Relaxed structures from a DFT study of these cases:
- a 2-atom Sb cluster on bare RuO2(110)
- a single Sb adatom on bare RuO2(110)
- a 3-atom Sb cluster on bare RuO2(110)
- a 4-atom Sb cluster on bare RuO2(110)
- a 5-atom Sb cluster on bare RuO2(110)
- a 6-atom Sb cluster on bare RuO2(110)

They can include metastable forms and reference structures, such as a clean host or a free molecule. Learned potentials proposed many of the starting structures, and made any amorphous part.

A slab (O72Ru36Sb5, net moment 7.2 μB), relaxed in r2SCAN+rVV10 with the first 36 atoms held:
113
Lattice="11.253 0 0 -4.1649 10.4539 0 0 0 27.3" pbc="T T F"
O 0 0 2
O 8.684 1.742 2
O 6.114 3.484 2
O 3.544 5.227 2
O 0.975 6.969 2
O -1.595 8.711 2
O 2.367 0.725 3.229
Ru 4.342 0.871 3.229
Ru 9.968 0.871 3.229
O 6.316 1.017 3.229
O -0.202 2.467 3.229
Ru 1.772 2.613 3.229
Ru 7.399 2.613 3.229
O 3.747 2.759 3.229
O 8.481 4.21 3.229
Ru -0.797 4.356 3.229
Ru 4.829 4.356 3.229
O 1.177 4.502 3.229
O 5.912 5.952 3.229
Ru 2.259 6.098 3.229
Ru 7.886 6.098 3.229
O -1.393 6.244 3.229
O 3.342 7.694 3.229
Ru -0.31 7.84 3.229
Ru 5.316 7.84 3.229
O 7.291 7.986 3.229
O 0.772 9.437 3.229
Ru -2.88 9.582 3.229
Ru 2.747 9.582 3.229
O 4.721 9.728 3.229
O 0 0 4.457
O 8.684 1.742 4.457
O 6.114 3.484 4.457
O 3.544 5.227 4.457
O 0.975 6.969 4.457
O -1.595 8.711 4.457
O 4.332 0.848 5.102
O 1.762 2.592 5.102
O -0.813 4.338 5.102
O 7.868 6.08 5.102
O 5.306 7.827 5.1
O 2.738 9.568 5.1
Ru 3.051 1.72 6.338
Ru 0.478 3.471 6.33
O 1.56 5.067 6.346
Ru 9.153 5.213 6.338
Ru 6.605 6.946 6.336
Ru 4.027 8.705 6.317
Ru 1.439 10.449 6.336
O 1.969 0.129 6.405
O 6.696 1.583 6.359
Ru 8.672 1.727 6.412
O -0.604 1.875 6.409
O 4.127 3.324 6.35
Ru 6.098 3.467 6.419
O 8.074 3.619 6.405
Ru 3.53 5.21 6.414
O 5.509 5.36 6.404
O -1.008 6.806 6.35
Ru 0.964 6.95 6.414
O 2.942 7.105 6.398
O 7.676 8.549 6.359
Ru -1.605 8.69 6.419
O 0.371 8.843 6.404
O 5.106 10.296 6.36
Ru 7.079 10.437 6.412
O 4.371 0.896 7.576
O 1.805 2.644 7.555
O -0.78 4.397 7.555
O 7.898 6.134 7.576
O 5.329 7.854 7.564
O 2.755 9.599 7.564
O 8.623 1.661 8.346
O 6.032 3.409 8.342
O 3.471 5.164 8.345
O 0.944 6.878 8.345
O -1.634 8.607 8.342
O 7.036 10.368 8.346
O 2.351 0.665 9.402
O -0.23 2.426 9.422
O 8.432 4.172 9.402
Ru 5.283 7.817 9.411
Ru 2.738 9.543 9.411
Ru 1.741 2.573 9.487
Ru -0.823 4.311 9.487
O 5.844 5.94 9.522
O 0.786 9.369 9.522
Ru 4.317 0.815 9.571
Ru 9.957 0.854 9.592
Ru 7.357 2.571 9.561
Ru 4.743 4.333 9.605
Ru 7.844 6.054 9.571
O 3.332 7.679 9.608
Ru -0.299 7.752 9.605
Ru -2.903 9.528 9.561
O 3.723 2.698 9.717
O 1.131 4.433 9.737
Ru 2.221 6.041 9.723
O -1.44 6.199 9.717
O 4.705 9.705 9.714
O 6.287 0.97 9.752
O 7.258 7.942 9.752
O 3.514 5.238 10.821
O 0.997 6.945 10.822
O 0.131 0.127 10.883
O 8.753 1.91 10.883
O 6.175 3.611 10.885
O -1.5 8.815 10.885
Sb 1.296 1.474 11.901
Sb 9.573 3.491 11.901
Sb 7.115 5.023 11.994
Sb -0.536 10.211 11.994
Sb -0.351 2.248 13.966

A slab (O72Ru36Sb5, net moment 4.9 μB), relaxed in RPBE with the first 36 atoms held:
113
Lattice="11.253 0 0 -4.1649 10.4539 0 0 0 27.3" pbc="T T F"
O 0 0 2
O 8.684 1.742 2
O 6.114 3.484 2
O 3.544 5.227 2
O 0.975 6.969 2
O -1.595 8.711 2
O 2.367 0.725 3.229
Ru 4.342 0.871 3.229
Ru 9.968 0.871 3.229
O 6.316 1.017 3.229
O -0.202 2.467 3.229
Ru 1.772 2.613 3.229
Ru 7.399 2.613 3.229
O 3.747 2.759 3.229
O 8.481 4.21 3.229
Ru -0.797 4.356 3.229
Ru 4.829 4.356 3.229
O 1.177 4.502 3.229
O 5.912 5.952 3.229
Ru 2.259 6.098 3.229
Ru 7.886 6.098 3.229
O -1.393 6.244 3.229
O 3.342 7.694 3.229
Ru -0.31 7.84 3.229
Ru 5.316 7.84 3.229
O 7.291 7.986 3.229
O 0.772 9.437 3.229
Ru -2.88 9.582 3.229
Ru 2.747 9.582 3.229
O 4.721 9.728 3.229
O 0 0 4.457
O 8.684 1.742 4.457
O 6.114 3.484 4.457
O 3.544 5.227 4.457
O 0.975 6.969 4.457
O -1.595 8.711 4.457
O 5.303 7.82 5.148
O 2.733 9.563 5.148
O 4.326 0.846 5.15
O 1.756 2.589 5.152
O -0.814 4.331 5.152
O 7.869 6.074 5.15
O 6.7 1.588 6.412
Ru 3.052 1.723 6.409
O 4.132 3.328 6.407
Ru 0.479 3.471 6.405
O 1.563 5.07 6.405
Ru 9.155 5.215 6.409
O -1.007 6.812 6.407
Ru 6.607 6.945 6.407
O 7.679 8.554 6.412
Ru 4.025 8.702 6.387
O 5.109 10.301 6.414
Ru 1.438 10.45 6.407
O 1.964 0.125 6.47
Ru 8.671 1.727 6.467
O -0.608 1.869 6.475
Ru 6.1 3.468 6.466
O 8.073 3.613 6.47
Ru 3.53 5.208 6.467
O 5.506 5.35 6.47
Ru 0.962 6.949 6.467
O 2.934 7.093 6.467
Ru -1.605 8.692 6.467
O 0.363 8.837 6.471
Ru 7.079 10.436 6.467
O 4.371 0.9 7.665
O 1.8 2.635 7.653
O -0.787 4.39 7.653
O 7.902 6.135 7.666
O 5.328 7.849 7.654
O 2.751 9.597 7.654
O 8.608 1.64 8.441
O 6.029 3.387 8.429
O 3.458 5.135 8.433
O 0.921 6.855 8.433
O -1.654 8.596 8.429
O 7.022 10.346 8.441
Ru 5.267 7.793 9.542
Ru 2.721 9.519 9.542
O 2.339 0.644 9.558
O -0.243 2.408 9.555
Ru 1.73 2.549 9.649
O 8.417 4.153 9.558
Ru -0.841 4.292 9.649
O 5.84 5.915 9.63
O 0.765 9.356 9.63
Ru 4.302 0.781 9.741
Ru 9.945 0.836 9.708
Ru 7.344 2.551 9.692
Ru 4.744 4.293 9.726
Ru 7.817 6.027 9.741
Ru -0.337 7.738 9.726
O 3.318 7.659 9.675
Ru -2.917 9.508 9.693
Ru 2.21 6.025 9.809
O 4.689 9.68 9.84
O 6.273 0.936 9.877
O 3.714 2.656 9.878
O 1.112 4.406 9.874
O -1.476 6.175 9.878
O 7.232 7.915 9.877
O 3.524 5.229 10.91
O 0.984 6.951 10.909
O 0.103 0.095 11.041
O 8.734 1.873 11.041
O 6.163 3.577 11.066
O -1.527 8.791 11.066
Sb 1.284 1.477 12.108
Sb 9.58 3.482 12.108
Sb 7.101 5.024 12.206
Sb -0.53 10.199 12.206
Sb -0.35 2.249 14.235

A slab (O72Ru36Sb6, net moment 2 μB), relaxed in PBEsol with the first 36 atoms held:
114
Lattice="11.253 0 0 -4.1649 10.4539 0 0 0 27.3" pbc="T T F"
O 0 0 2
O 8.684 1.742 2
O 6.114 3.484 2
O 3.544 5.227 2
O 0.975 6.969 2
O -1.595 8.711 2
O 2.367 0.725 3.229
Ru 4.342 0.871 3.229
Ru 9.968 0.871 3.229
O 6.316 1.017 3.229
O -0.202 2.467 3.229
Ru 1.772 2.613 3.229
Ru 7.399 2.613 3.229
O 3.747 2.759 3.229
O 8.481 4.21 3.229
Ru -0.797 4.356 3.229
Ru 4.829 4.356 3.229
O 1.177 4.502 3.229
O 5.912 5.952 3.229
Ru 2.259 6.098 3.229
Ru 7.886 6.098 3.229
O -1.393 6.244 3.229
O 3.342 7.694 3.229
Ru -0.31 7.84 3.229
Ru 5.316 7.84 3.229
O 7.291 7.986 3.229
O 0.772 9.437 3.229
Ru -2.88 9.582 3.229
Ru 2.747 9.582 3.229
O 4.721 9.728 3.229
O 0 0 4.457
O 8.684 1.742 4.457
O 6.114 3.484 4.457
O 3.544 5.227 4.457
O 0.975 6.969 4.457
O -1.595 8.711 4.457
O 4.354 0.87 5.136
O 1.789 2.617 5.121
O -0.792 4.359 5.112
O 7.887 6.104 5.112
O 5.314 7.857 5.121
O 2.742 9.593 5.136
Ru 0.505 3.481 6.331
Ru -2.082 5.228 6.318
Ru 6.592 6.984 6.331
Ru 0.004 0.006 6.378
Ru 5.627 0 6.382
O 1.978 0.146 6.362
O 6.714 1.603 6.395
Ru 3.07 1.747 6.36
Ru 8.685 1.747 6.383
O -0.594 1.884 6.362
O 4.15 3.348 6.381
Ru 6.118 3.488 6.383
O 8.086 3.626 6.354
O 1.581 5.091 6.371
Ru 3.549 5.233 6.378
O 5.515 5.372 6.362
O -0.991 6.835 6.375
Ru 0.981 6.975 6.375
O 2.948 7.118 6.362
O 7.689 8.579 6.371
Ru -1.591 8.719 6.375
Ru 4.031 8.725 6.36
O 0.38 8.858 6.365
O 5.119 10.32 6.381
O -0.803 4.345 7.533
O 7.879 6.088 7.533
O 4.333 0.867 7.612
O 1.757 2.599 7.556
O 5.309 7.82 7.557
O 2.746 9.573 7.612
O 0.029 0.036 8.3
O 8.705 1.792 8.309
O 6.152 3.522 8.309
O 3.568 5.268 8.3
O 1.011 7.005 8.291
O -1.576 8.758 8.291
Ru -0.804 4.377 9.403
Ru 7.908 6.099 9.403
Ru 9.989 0.9 9.497
Ru 7.395 2.607 9.529
Ru 1.774 2.655 9.548
O 3.756 2.795 9.463
Ru 4.849 4.385 9.497
O 1.147 4.552 9.498
Ru 2.279 6.126 9.505
O -1.385 6.256 9.508
Ru -0.302 7.853 9.476
Ru 5.354 7.858 9.549
O 7.349 7.977 9.498
Ru -2.861 9.611 9.505
O 4.751 9.751 9.463
O 6.317 1.018 9.591
O -0.18 2.506 9.636
O 8.486 4.218 9.599
O 5.939 5.987 9.636
O 0.774 9.44 9.552
O 2.331 0.784 9.653
Ru 4.337 0.891 9.655
O 3.41 7.683 9.653
Ru 2.767 9.585 9.655
O 8.661 1.657 10.809
O 6.043 3.432 10.809
O 3.467 5.111 10.786
O 1 7.04 10.792
O -1.539 8.761 10.792
O 7.01 10.34 10.786
Sb 2.498 3.708 11.922
Sb 6.064 8.919 11.922
Sb 7.932 0.219 12.05
Sb 4.976 2.221 12.05
Sb 1.836 8.416 12.027
Sb -0.569 10.046 12.028

A slab (O72Ru36Sb6, net moment 2 μB), relaxed in PBEsol with the first 36 atoms held:
114
Lattice="11.253 0 0 -4.1649 10.4539 0 0 0 27.3" pbc="T T F"
O 0 0 2
O 8.684 1.742 2
O 6.114 3.484 2
O 3.544 5.227 2
O 0.975 6.969 2
O -1.595 8.711 2
O 2.367 0.725 3.229
Ru 4.342 0.871 3.229
Ru 9.968 0.871 3.229
O 6.316 1.017 3.229
O -0.202 2.467 3.229
Ru 1.772 2.613 3.229
Ru 7.399 2.613 3.229
O 3.747 2.759 3.229
O 8.481 4.21 3.229
Ru -0.797 4.356 3.229
Ru 4.829 4.356 3.229
O 1.177 4.502 3.229
O 5.912 5.952 3.229
Ru 2.259 6.098 3.229
Ru 7.886 6.098 3.229
O -1.393 6.244 3.229
O 3.342 7.694 3.229
Ru -0.31 7.84 3.229
Ru 5.316 7.84 3.229
O 7.291 7.986 3.229
O 0.772 9.437 3.229
Ru -2.88 9.582 3.229
Ru 2.747 9.582 3.229
O 4.721 9.728 3.229
O 0 0 4.457
O 8.684 1.742 4.457
O 6.114 3.484 4.457
O 3.544 5.227 4.457
O 0.975 6.969 4.457
O -1.595 8.711 4.457
O 4.355 0.868 5.117
O 1.777 2.617 5.108
O -0.796 4.362 5.111
O 7.882 6.116 5.121
O 5.313 7.852 5.138
O 2.759 9.581 5.134
Ru 3.059 1.742 6.318
Ru 0.491 3.488 6.317
Ru 9.161 5.243 6.329
Ru -0.002 0.007 6.388
O 1.97 0.141 6.362
O 6.721 1.607 6.376
Ru 8.687 1.747 6.378
O -0.599 1.887 6.351
O 4.152 3.348 6.362
Ru 6.119 3.491 6.378
O 8.085 3.629 6.357
O 1.581 5.092 6.367
Ru 3.553 5.231 6.374
O 5.519 5.376 6.361
O -0.992 6.837 6.367
Ru 0.982 6.973 6.378
Ru 6.604 6.983 6.36
O 2.953 7.114 6.37
O 7.688 8.58 6.382
Ru -1.59 8.716 6.377
Ru 4.031 8.714 6.383
O 0.385 8.853 6.364
O 5.117 10.315 6.386
Ru 1.484 10.447 6.353
O 4.337 0.867 7.53
O 1.767 2.606 7.54
O -0.799 4.353 7.526
O 7.881 6.076 7.559
O 5.316 7.841 7.612
O 2.741 9.586 7.619
O -0.01 0.034 8.32
O 8.692 1.766 8.298
O 6.136 3.526 8.309
O 3.581 5.234 8.285
O 0.997 6.996 8.3
O -1.569 8.729 8.297
Ru 4.331 0.903 9.395
Ru 1.762 2.619 9.411
Ru -0.768 4.346 9.392
Ru 9.927 0.871 9.546
O 6.283 1.053 9.512
Ru 7.413 2.658 9.533
O 3.722 2.762 9.535
Ru 4.858 4.362 9.547
O 1.187 4.498 9.518
Ru 2.277 6.088 9.492
O -1.336 6.222 9.51
Ru -0.285 7.851 9.508
O 7.312 8 9.46
Ru -2.867 9.598 9.488
O 2.381 0.741 9.562
O -0.209 2.467 9.581
O 8.536 4.246 9.616
O 5.963 5.961 9.636
Ru 7.913 6.11 9.557
O 3.331 7.685 9.553
Ru 5.307 7.841 9.631
O 0.734 9.488 9.595
O 4.692 9.738 9.606
Ru 2.727 9.589 9.674
O 6.138 3.507 10.639
O 3.57 5.257 10.813
O 1.04 7.019 10.762
O -1.669 8.587 10.79
O 7.069 10.405 10.807
O 8.601 1.693 10.875
Sb -2.547 7.127 11.917
Sb 6.382 8.829 11.889
Sb 7.243 0.68 12.007
Sb 4.379 6.625 12.117
Sb 2.073 8.287 12.1
Sb 4.62 9.639 13.854

A slab (O72Ru36Sb6, net moment 0.1 μB), relaxed in PBEsol with the first 36 atoms held:
114
Lattice="11.253 0 0 -4.1649 10.4539 0 0 0 27.3" pbc="T T F"
O 0 0 2
O 8.684 1.742 2
O 6.114 3.484 2
O 3.544 5.227 2
O 0.975 6.969 2
O -1.595 8.711 2
O 2.367 0.725 3.229
Ru 4.342 0.871 3.229
Ru 9.968 0.871 3.229
O 6.316 1.017 3.229
O -0.202 2.467 3.229
Ru 1.772 2.613 3.229
Ru 7.399 2.613 3.229
O 3.747 2.759 3.229
O 8.481 4.21 3.229
Ru -0.797 4.356 3.229
Ru 4.829 4.356 3.229
O 1.177 4.502 3.229
O 5.912 5.952 3.229
Ru 2.259 6.098 3.229
Ru 7.886 6.098 3.229
O -1.393 6.244 3.229
O 3.342 7.694 3.229
Ru -0.31 7.84 3.229
Ru 5.316 7.84 3.229
O 7.291 7.986 3.229
O 0.772 9.437 3.229
Ru -2.88 9.582 3.229
Ru 2.747 9.582 3.229
O 4.721 9.728 3.229
O 0 0 4.457
O 8.684 1.742 4.457
O 6.114 3.484 4.457
O 3.544 5.227 4.457
O 0.975 6.969 4.457
O -1.595 8.711 4.457
O 4.354 0.871 5.136
O 1.79 2.619 5.121
O -0.792 4.36 5.111
O 7.888 6.105 5.111
O 5.315 7.858 5.121
O 2.743 9.593 5.136
Ru 0.505 3.482 6.332
Ru -2.081 5.228 6.319
Ru 6.592 6.984 6.332
Ru 0.004 0.006 6.38
Ru 5.628 0.001 6.38
O 1.978 0.145 6.359
O 6.715 1.604 6.393
Ru 3.069 1.747 6.359
Ru 8.686 1.748 6.385
O -0.594 1.884 6.36
O 4.15 3.348 6.381
Ru 6.118 3.488 6.385
O 8.086 3.627 6.352
O 1.582 5.092 6.37
Ru 3.549 5.233 6.38
O 5.515 5.372 6.359
O -0.991 6.836 6.374
Ru 0.981 6.976 6.376
O 2.948 7.118 6.36
O 7.69 8.58 6.37
Ru -1.591 8.72 6.376
Ru 4.032 8.724 6.359
O 0.38 8.858 6.362
O 5.119 10.321 6.381
O -0.803 4.346 7.534
O 7.879 6.089 7.534
O 4.333 0.866 7.609
O 1.755 2.598 7.556
O 5.308 7.819 7.556
O 2.745 9.573 7.609
O 0.033 0.04 8.3
O 8.707 1.797 8.309
O 6.156 3.527 8.309
O 3.57 5.271 8.3
O 1.014 7.006 8.29
O -1.575 8.761 8.29
Ru -0.803 4.38 9.404
Ru 7.911 6.102 9.404
Ru 9.99 0.903 9.493
Ru 7.397 2.611 9.528
Ru 1.776 2.659 9.549
O 3.757 2.796 9.459
Ru 4.851 4.388 9.493
O 1.149 4.555 9.496
Ru 2.282 6.131 9.503
O -1.382 6.26 9.498
Ru -0.3 7.855 9.473
Ru 5.358 7.861 9.549
O 7.351 7.98 9.496
Ru -2.857 9.616 9.503
O 4.752 9.752 9.459
O 6.32 1.023 9.584
O -0.177 2.508 9.636
O 8.488 4.22 9.601
O 5.94 5.991 9.636
O 0.775 9.441 9.552
O 2.335 0.79 9.655
Ru 4.341 0.893 9.653
O 3.414 7.688 9.655
Ru 2.767 9.59 9.653
O 8.659 1.654 10.805
O 6.041 3.429 10.805
O 3.467 5.109 10.778
O 1.003 7.045 10.788
O -1.535 8.765 10.788
O 7.008 10.338 10.778
Sb 2.496 3.71 11.923
Sb 6.067 8.918 11.923
Sb 7.934 0.216 12.05
Sb 4.973 2.223 12.049
Sb 1.84 8.423 12.024
Sb -0.564 10.052 12.024

A slab (O72Ru36Sb6, net moment 0.1 μB), relaxed in PBEsol with the first 36 atoms held:
114
Lattice="11.253 0 0 -4.1649 10.4539 0 0 0 27.3" pbc="T T F"
O 0 0 2
O 8.684 1.742 2
O 6.114 3.484 2
O 3.544 5.227 2
O 0.975 6.969 2
O -1.595 8.711 2
O 2.367 0.725 3.229
Ru 4.342 0.871 3.229
Ru 9.968 0.871 3.229
O 6.316 1.017 3.229
O -0.202 2.467 3.229
Ru 1.772 2.613 3.229
Ru 7.399 2.613 3.229
O 3.747 2.759 3.229
O 8.481 4.21 3.229
Ru -0.797 4.356 3.229
Ru 4.829 4.356 3.229
O 1.177 4.502 3.229
O 5.912 5.952 3.229
Ru 2.259 6.098 3.229
Ru 7.886 6.098 3.229
O -1.393 6.244 3.229
O 3.342 7.694 3.229
Ru -0.31 7.84 3.229
Ru 5.316 7.84 3.229
O 7.291 7.986 3.229
O 0.772 9.437 3.229
Ru -2.88 9.582 3.229
Ru 2.747 9.582 3.229
O 4.721 9.728 3.229
O 0 0 4.457
O 8.684 1.742 4.457
O 6.114 3.484 4.457
O 3.544 5.227 4.457
O 0.975 6.969 4.457
O -1.595 8.711 4.457
O 4.355 0.868 5.117
O 1.777 2.617 5.108
O -0.795 4.364 5.11
O 7.883 6.117 5.121
O 5.313 7.853 5.137
O 2.76 9.582 5.133
Ru 3.059 1.742 6.318
Ru 0.491 3.488 6.316
Ru 9.161 5.243 6.327
Ru -0.003 0.006 6.391
O 1.969 0.141 6.365
O 6.722 1.607 6.376
Ru 8.687 1.747 6.38
O -0.599 1.887 6.355
O 4.152 3.349 6.367
Ru 6.119 3.491 6.381
O 8.085 3.629 6.359
O 1.581 5.092 6.37
Ru 3.554 5.231 6.376
O 5.519 5.376 6.36
O -0.993 6.837 6.369
Ru 0.982 6.973 6.381
Ru 6.604 6.983 6.357
O 2.953 7.114 6.369
O 7.688 8.58 6.383
Ru -1.59 8.716 6.382
Ru 4.031 8.714 6.38
O 0.385 8.851 6.365
O 5.117 10.316 6.387
Ru 1.483 10.447 6.351
O 4.337 0.868 7.528
O 1.767 2.607 7.537
O -0.798 4.354 7.522
O 7.879 6.074 7.556
O 5.316 7.841 7.608
O 2.742 9.588 7.614
O -0.006 0.041 8.32
O 8.694 1.771 8.297
O 6.134 3.524 8.309
O 3.58 5.231 8.284
O 0.995 6.992 8.3
O -1.568 8.73 8.3
Ru 4.332 0.905 9.395
Ru 1.761 2.622 9.409
Ru -0.767 4.346 9.389
Ru 9.927 0.872 9.543
O 6.282 1.054 9.508
Ru 7.414 2.66 9.531
O 3.721 2.763 9.534
Ru 4.858 4.364 9.546
O 1.189 4.501 9.511
Ru 2.277 6.088 9.491
O -1.336 6.222 9.509
Ru -0.281 7.851 9.507
O 7.312 8 9.458
Ru -2.868 9.6 9.486
O 2.382 0.743 9.555
O -0.21 2.466 9.578
O 8.535 4.249 9.613
O 5.965 5.964 9.638
Ru 7.914 6.111 9.554
O 3.33 7.684 9.55
Ru 5.306 7.843 9.625
O 0.733 9.491 9.593
O 4.694 9.741 9.601
Ru 2.729 9.589 9.67
O 6.139 3.509 10.633
O 3.572 5.258 10.812
O 1.043 7.02 10.761
O -1.671 8.586 10.782
O 7.068 10.406 10.805
O 8.6 1.695 10.872
Sb -2.546 7.131 11.915
Sb 6.382 8.831 11.884
Sb 7.243 0.682 12.001
Sb 4.379 6.625 12.114
Sb 2.076 8.289 12.1
Sb 4.619 9.64 13.847

A slab (O72Ru36Sb6, net moment 7.6 μB), relaxed in r2SCAN+rVV10 with the first 36 atoms held:
114
Lattice="11.253 0 0 -4.1649 10.4539 0 0 0 27.3" pbc="T T F"
O 0 0 2
O 8.684 1.742 2
O 6.114 3.484 2
O 3.544 5.227 2
O 0.975 6.969 2
O -1.595 8.711 2
O 2.367 0.725 3.229
Ru 4.342 0.871 3.229
Ru 9.968 0.871 3.229
O 6.316 1.017 3.229
O -0.202 2.467 3.229
Ru 1.772 2.613 3.229
Ru 7.399 2.613 3.229
O 3.747 2.759 3.229
O 8.481 4.21 3.229
Ru -0.797 4.356 3.229
Ru 4.829 4.356 3.229
O 1.177 4.502 3.229
O 5.912 5.952 3.229
Ru 2.259 6.098 3.229
Ru 7.886 6.098 3.229
O -1.393 6.244 3.229
O 3.342 7.694 3.229
Ru -0.31 7.84 3.229
Ru 5.316 7.84 3.229
O 7.291 7.986 3.229
O 0.772 9.437 3.229
Ru -2.88 9.582 3.229
Ru 2.747 9.582 3.229
O 4.721 9.728 3.229
O 0 0 4.457
O 8.684 1.742 4.457
O 6.114 3.484 4.457
O 3.544 5.227 4.457
O 0.975 6.969 4.457
O -1.595 8.711 4.457
O 4.356 0.873 5.126
O 1.793 2.618 5.109
O -0.79 4.362 5.099
O 7.89 6.108 5.099
O 5.313 7.861 5.109
O 2.743 9.597 5.125
Ru 0.514 3.481 6.335
Ru -2.08 5.23 6.316
Ru 6.588 6.992 6.335
Ru 0.008 0.012 6.398
Ru 5.63 0.004 6.403
O 1.986 0.156 6.367
O 6.713 1.601 6.416
Ru 3.074 1.748 6.375
Ru 8.689 1.752 6.406
O -0.588 1.897 6.364
O 4.147 3.345 6.398
Ru 6.122 3.493 6.405
O 8.094 3.638 6.358
O 1.578 5.085 6.383
Ru 3.553 5.238 6.398
O 5.525 5.383 6.363
O -0.997 6.827 6.388
Ru 0.983 6.977 6.394
O 2.954 7.129 6.367
O 7.685 8.575 6.383
Ru -1.59 8.722 6.394
Ru 4.031 8.73 6.375
O 0.385 8.866 6.375
O 5.117 10.317 6.398
O 4.336 0.867 7.649
O 1.749 2.595 7.58
O -0.804 4.341 7.559
O 7.875 6.087 7.559
O 5.308 7.811 7.58
O 2.745 9.575 7.649
O 0.038 0.054 8.319
O 8.716 1.807 8.336
O 6.163 3.538 8.336
O 3.581 5.282 8.319
O 1.011 7.008 8.309
O -1.572 8.759 8.309
Ru -0.79 4.385 9.409
Ru 7.911 6.116 9.409
Ru 10 0.913 9.544
O 3.765 2.817 9.463
Ru 4.857 4.4 9.543
O 1.167 4.575 9.525
Ru 2.294 6.145 9.541
Ru -0.288 7.873 9.512
O 7.363 8.004 9.526
Ru -2.849 9.632 9.541
O 4.769 9.766 9.463
O 6.329 1.035 9.611
Ru 7.403 2.619 9.575
Ru 1.799 2.672 9.585
O -1.377 6.267 9.582
Ru 5.361 7.887 9.585
O 0.782 9.45 9.569
O 2.339 0.792 9.672
Ru 4.351 0.903 9.695
O -0.168 2.509 9.722
O 8.493 4.226 9.676
O 5.938 5.999 9.722
O 3.415 7.692 9.672
Ru 2.774 9.602 9.696
O 8.663 1.645 10.879
O 6.031 3.429 10.879
O 3.475 5.13 10.863
O 1.013 7.059 10.854
O -1.526 8.78 10.854
O 7.024 10.354 10.863
Sb 2.485 3.744 11.981
Sb 6.103 8.921 11.981
Sb 7.964 0.217 12.118
Sb 4.963 2.251 12.118
Sb 1.841 8.419 12.082
Sb -0.569 10.053 12.082

A slab (O72Ru36Sb6, net moment 4.5 μB), relaxed in RPBE with the first 36 atoms held:
114
Lattice="11.253 0 0 -4.1649 10.4539 0 0 0 27.3" pbc="T T F"
O 0 0 2
O 8.684 1.742 2
O 6.114 3.484 2
O 3.544 5.227 2
O 0.975 6.969 2
O -1.595 8.711 2
O 2.367 0.725 3.229
Ru 4.342 0.871 3.229
Ru 9.968 0.871 3.229
O 6.316 1.017 3.229
O -0.202 2.467 3.229
Ru 1.772 2.613 3.229
Ru 7.399 2.613 3.229
O 3.747 2.759 3.229
O 8.481 4.21 3.229
Ru -0.797 4.356 3.229
Ru 4.829 4.356 3.229
O 1.177 4.502 3.229
O 5.912 5.952 3.229
Ru 2.259 6.098 3.229
Ru 7.886 6.098 3.229
O -1.393 6.244 3.229
O 3.342 7.694 3.229
Ru -0.31 7.84 3.229
Ru 5.316 7.84 3.229
O 7.291 7.986 3.229
O 0.772 9.437 3.229
Ru -2.88 9.582 3.229
Ru 2.747 9.582 3.229
O 4.721 9.728 3.229
O 0 0 4.457
O 8.684 1.742 4.457
O 6.114 3.484 4.457
O 3.544 5.227 4.457
O 0.975 6.969 4.457
O -1.595 8.711 4.457
O -0.788 4.361 5.15
O 7.888 6.109 5.15
O 4.357 0.875 5.179
O 1.793 2.619 5.162
O 5.314 7.862 5.162
O 2.745 9.598 5.179
Ru 0.006 0.009 6.443
O 1.982 0.152 6.421
Ru 8.687 1.75 6.45
O -0.591 1.89 6.422
Ru 0.511 3.478 6.416
Ru 6.12 3.49 6.449
O 8.09 3.632 6.415
O 1.58 5.09 6.442
Ru -2.08 5.23 6.392
Ru 3.551 5.235 6.443
O 5.519 5.377 6.422
O -0.991 6.835 6.443
Ru 0.983 6.979 6.438
Ru 6.587 6.989 6.416
O 2.952 7.124 6.421
O 7.689 8.578 6.441
Ru -1.589 8.722 6.437
O 0.385 8.865 6.425
Ru 5.63 0.004 6.476
O 6.714 1.603 6.469
Ru 3.072 1.747 6.451
O 4.149 3.347 6.455
Ru 4.031 8.727 6.451
O 5.118 10.319 6.455
O 4.336 0.868 7.741
O 1.756 2.594 7.682
O -0.803 4.346 7.655
O 7.879 6.089 7.655
O 5.304 7.818 7.683
O 2.746 9.576 7.741
O 0.039 0.055 8.406
O 8.709 1.801 8.423
O 6.159 3.529 8.423
O 3.581 5.283 8.406
O 1.024 7.03 8.393
O -1.557 8.78 8.393
O 3.763 2.815 9.645
Ru -0.805 4.396 9.551
Ru 7.927 6.106 9.551
Ru -0.284 7.878 9.632
O 4.767 9.765 9.645
Ru 9.997 0.917 9.655
Ru 7.398 2.612 9.692
Ru 4.861 4.399 9.654
O 1.156 4.57 9.651
Ru 2.289 6.149 9.652
O -1.364 6.286 9.665
O 7.363 7.992 9.651
Ru -2.844 9.629 9.652
O 2.335 0.802 9.846
O 6.327 1.032 9.773
O -0.17 2.523 9.835
Ru 1.787 2.682 9.751
O 8.486 4.216 9.809
O 5.951 6.002 9.835
O 3.425 7.693 9.847
Ru 5.374 7.879 9.752
O 0.785 9.455 9.763
Ru 4.346 0.906 9.866
Ru 2.778 9.6 9.866
O 8.678 1.671 11.041
O 6.05 3.453 11.041
O 3.473 5.14 11
O 1 7.039 11.016
O -1.54 8.761 11.016
O 7.035 10.355 11
Sb 2.473 3.753 12.182
Sb 6.116 8.913 12.182
Sb 7.979 0.241 12.34
Sb 4.981 2.274 12.34
Sb 1.835 8.393 12.31
Sb -0.59 10.038 12.31
